Computed values

Ni₂AuAgSn₄ (C2/m), (010) slab, film thickness 6.1 Å; HSE06; theoretical Eg 0.00 eV
6R-tantalum(IV) selenide (R3m), tin substituting for tantalum (Sn_Ta) (site 2 of 2), substituted fraction x = 1/8; r2SCAN; mean density of states in a window of roughly ±0.4 eV centred on EF 0.436 states/eV per atom
Hf5Se7Te3 (P3m1), Sn substituting for Hf (site 5 of 5), 1 in 15; r2SCAN+D3(BJ) (remark: doubtful: it includes the strain energy of another functional's geometry); substitution energy E_sub 3.54 eV
Sc₄Ga₂AlBN₈ (P1); r2SCAN; theoretical Eg 1.94 eV